Simulation summary

crystal & space group & case & measured & theory & remark & magnetic moment [μB/atom] \\
\hline
MnCN$_{2}$ & R$\bar{3}$m, No. 166 & - & - & DFT-PBEsol & - & 0.00 \\
V$_{6}$Mo$_{3}$ZnSn$_{2}$ & Immm, No. 71 & - & - & DFT-PBEsol & - & 0.29 \\
VPt$_{2}$Al & Fm$\bar{3}$m, No. 225 & - & - & LDA (VWN) & - & 0.41 \\
CoSnF$_{6}$ & R$\bar{3}$, No. 148 & - & - & DFT (LDA) & doubtful: it relaxed to a cell whose proportions differ from the given one's by over 8% & 0.38 \\
L12 MnNi3 & Pm-3m & -2% uniaxial strain along [110] & unstrained Ni0.75Mn0.25 (Pm-3m): saturation moment per atom = 1.02 μB (atomically ordered) & DFT-HSE06 & - & 1.47 \\
Ti2Co3Cu & R-3m & - & - & DFT-PBEsol & - & 0.18 \\
PtFe$_{2}$Pd & P4/mmm, No. 123 & - & - & WC & - & 1.65 \\
Fe3AlNi2 & P3m1 & - & - & DFT-PBEsol & doubtful & 0.16 \\
VFeSb & P6$_{3}$/mmc, No. 194 & +3% strain along [1$\bar{1}$00], no Poisson relaxation & - & DFT-PBEsol & doubtful & 0.19 \\
Ti$_{2}$V$_{3}$CN$_{4}$ & P$\bar{6}$m2, No. 187 & cell parameters taken from Ti$_{2}$Nb$_{3}$CN$_{4}$ & - & DFT (LDA) & - & 0.00 \\
HfAgNiCu & Pmmm, No. 47 & cell parameters taken from HfRhNiCu & - & LDA (VWN) & - & 0.00 \\
InGaAlVAs$_{4}$ & Pm, No. 6 & uniaxial strain ∥ [100]: +2.4% & - & optB86b-vdW & - & 0.25 \\
CrSeTe & P3m1 & - & - & mBEEF & - & 0.83 \\
Ni$_{2}$Cl$_{5}$F$_{3}$ & Cm, No. 8 & - & - & DFT-PBEsol & not the ground state & 0.20 \\
VFePtPd & I$\bar{4}$m2, No. 119 & - & - & DFT-PBEsol & doubtful & 0.36 \\
TiV$_{2}$Co$_{6}$Sn$_{3}$ & Immm, No. 71 & - & - & DFT-PBEsol & - & 0.65 \\